compound; symmetry; case; theory; remark; E_surf [J m⁻²]
(3 0 1)-oriented tetragonal Nb2CoB2 surface; P4/mbm; -; r2SCAN; -; 3.20
MgBeBN; P63/mmc; (10-11) surface; r2SCAN; -; 1.74
(2 0 1)-oriented monoclinic CuAu2NbTeSe3 surface; Cm; -; r2SCAN; may be polar; 0.48
Rb4Bi3SbF16; P1; (01-1) surface; PBEsol; -; 0.26
(1 1 1)-oriented cubic LiFeSi2 surface; Fm-3m; no spin; r2SCAN; -; 0.85
(1 1 2)-oriented tetragonal GaHf2TaO8 surface; I-42m; -; r2SCAN; -; 1.29
(1 0 2)-oriented monoclinic ordered CdIn3SnAs0.5P4.5 surface; P2; -; r²SCAN+rVV10; -; 0.85
(0 1 0)-oriented orthorhombic germanium(II) selenide surface; Cmc2_1; -; r²SCAN+rVV10; -; 0.28
akimotoite (magnesium metasilicate); R-3; (11-23) facet; r2SCAN; -; 1.26
(2 1 1)-oriented cubic SrLaAlSiO6 surface; F-43m; another cut; r2SCAN; may be polar; 2.52
(1 0 1)-oriented tetragonal germanium disulphide surface; I-42d; -; r²SCAN+rVV10; -; 0.69
MgHg2; I4/mmm; (111) surface; PBEsol; -; 0.59
(0 0 1)-oriented orthorhombic ordered MnTe0.5S0.5 surface; Pmn2_1; -; r²SCAN+rVV10; -; 0.41
(1 0 5)-oriented ThCr2Si2-type BaPd2As2 surface; -; -; r2SCAN; -; 0.62
(2 1 1)-oriented cubic copper(II) sulphide surface; F-43m; -; r2SCAN; -; 0.59
(0001)-oriented rhombohedral GaCrSe2 surface; R-3m; -; r2SCAN; -; 0.16
(3 3 1)-oriented cubic Pt7Cu surface; Fm-3m; -; r2SCAN; -; 1.99
(0 1 0)-oriented orthorhombic Cs3Ag surface; Cmcm; -; r2SCAN; -; 0.10
(0 0 1)-oriented monoclinic Sb4SeS6 surface; P2; -; r²SCAN+rVV10; -; 0.12
(1 1 3)-oriented tetragonal FeCoNi2 surface; P4_2/mmc; -; r2SCAN; -; 2.57
AgIn(SeO4)2; C2/m; (10-1) surface; r2SCAN; -; 0.37
(0001)-oriented rhombohedral KFe2SbO6 surface; R-3; -; r²SCAN+U; -; 0.35
(0 2 1)-oriented orthorhombic Rb3Cu5Se5 surface; C222_1; -; PBEsol; -; 0.25
triclinic (B2P3H12)(BF4); P1; (1 0 1) facet; r²SCAN+rVV10; -; 0.14
InO; I4/mmm; (101) surface; r2SCAN; -; 0.68
(2 1 1)-oriented cubic AgS surface; F-43m; -; r2SCAN; -; 0.07
(1 1 0)-oriented tetragonal ScZrN2 surface; P4/nmm; -; r2SCAN; -; 1.53
NaGaSnP2; P63mc; (0001) surface; r2SCAN; may be polar; 0.88
Ta4WAs5; I41; (123) surface; r²SCAN+rVV10; -; 1.91
(1 0 0)-oriented monoclinic CsTlBa2V2O8 surface; P2_1; -; r2SCAN; -; 0.47
Cs4Al2O4(O2); P-1; (20-1) surface; r2SCAN; -; 0.45
(10-13)-oriented hexagonal Ca3Mg6Ge2Si3 surface; P6_3/m; -; r2SCAN; perhaps lowered by a distortion; 0.98